DFT results

## TlSrI3 (space group Pnma), gap: HSE06
the Bethe-Salpeter equation (on r²SCAN's bands) results
E_b^BSE (lowest singlet exciton): 0.434 eV
energy of the first bright exciton relative to the lowest singlet exciton: 42 meV
energy spacing from the lowest singlet exciton (S_1) to the first nondark one: 42 meV
first bright exciton's total oscillator strength: 0.63 per nm³
first bright exciton's oscillator strength in its most strongly absorbed polarisation: 1.9 per nm³
exciton singlet–triplet splitting: 291.8 meV

## Cs2PdBr4 (space group P4/mmm), compare: mixture
BEEF-vdW results
BEEF-vdW formation energy: -1.267 eV atom⁻¹
standard deviation σ_BEEF of the formation energy E_f: 0.098 eV atom⁻¹
uncertainty in the energy above the competing-phase mixture: 58 meV/atom
fraction of ensemble samples in which its formation from the competing phases is energetically favourable: 80 %